Calculated properties

| crystal | case | theory | remark | reaction threshold energy from thermochemistry at 0 K [eV] |
|---|---|---|---|---|
| gas-phase dissociative electron attachment e⁻ + Hf(NH2)(NMe2)3 → Hf(NMe2)3 + NH2⁻ | - | r2SCAN-D4//ωB97X-D3(BJ) | not checked against measurements | 3.87 |
| the gas-phase dissociative electron attachment e⁻ + Ge(OH)(OtBu) → Ge(OtBu) + OH⁻ | - | B2GP-PLYP-D3(BJ)//ωB97X-D3(BJ) | not checked against measurements | 2.77 |
| gas-phase dissociative electron attachment e⁻ + SiH3CH2SiH2Me → SiH3CHSiH2CH3 + H⁻ | parent molecule: 1,3-disilabutane | PBE0-D3(BJ)//ωB97X-D3(BJ) | not checked against measurements | 3.47 |
| gas-phase dissociative ionization e⁻ + MoO2Cl2(NHMe2) → MoOCl2(NHMe2) + O⁺ + 2 e⁻ | - | ωB97M-V//ωB97X-D3(BJ) | not checked against measurements; a ground state's spin is unsure | 19.08 |
| gas-phase dissociative electron attachment e⁻ + W(iPr)Cl5 → WCl5 + iPr⁻ | - | B2GP-PLYP-D3(BJ)//ωB97X-D3(BJ) | not checked against measurements | 1.38 |
| gas-phase dissociative ionization e⁻ + InMe(SMe) → In(SMe)⁺ + CH3 + 2 e⁻ | - | r2SCAN-D4//ωB97X-D3(BJ) | not checked against measurements | 8.70 |
| gas-phase electron-impact dissociative ionization LaO + e⁻ → O⁺ + La + 2e⁻ | - | B2GP-PLYP-D3(BJ)//ωB97X-D3(BJ) | not checked against measurements; includes a large, rough spin-orbit shift; spin-contaminated; an atom's spin-orbit lowering may be too small | 21.49 |
| the gas-phase dissociative ionization e⁻ + MoO2(OMe) → MoO2⁺ + OCH3 + 2 e⁻ | - | ωB97M-V//ωB97X-D3(BJ) | not checked against measurements | 13.00 |
| gas-phase dissociative electron attachment e⁻ + YMeCl2 → YCl2 + CH3⁻ | - | B2GP-PLYP-D3(BJ)//ωB97X-D3(BJ) | not checked against measurements | 2.83 |
| the gas-phase dissociative ionization e⁻ + Si(OtBu)3 → Si(OtBu)2⁺ + OtBu + 2 e⁻ | - | ωB97M-V//ωB97X-D3(BJ) | not checked against measurements | 10.77 |
| gas-phase dissociative electron attachment e⁻ + CH2SiMe3 → CH3Si(CH)(CH3)2⁻ + H | parent molecule: trimethylsilylmethyl radical | PBE0-D3(BJ)//ωB97X-D3(BJ) | not checked against measurements | 3.50 |
| gas-phase DEA reaction e⁻ + SrH → Sr + H⁻ | - | ωB97M-V//ωB97X-D3(BJ) | not checked against measurements | 0.88 |
| gas-phase electron-impact dissociative ionization e + MnCl₂ → MnCl⁺ + Cl + 2e | - | ωB97M-V//ωB97X-D3(BJ) | not checked against measurements | 12.36 |
| the gas-phase dissociative electron attachment e⁻ + BMeI2 → BMeI + I⁻ | - | B2GP-PLYP-D3(BJ)//ωB97X-D3(BJ) | not checked against measurements | 0.57 |
| gas-phase ion-pair formation e⁻ + C5F12 → n-C4F9⁻ + CF3⁺ + e⁻ | parent molecule: perfluoropentane | ωB97M-V//ωB97X-D3(BJ) | not checked against measurements | 10.70 |
| H⁻ + CO₂⁺ ion-pair channel of gas-phase O₂CH under electron impact | parent molecule: the neutral radical of the formato ligand | CCSD(T)//ωB97X-D3(BJ) | not checked against measurements | 12.38 |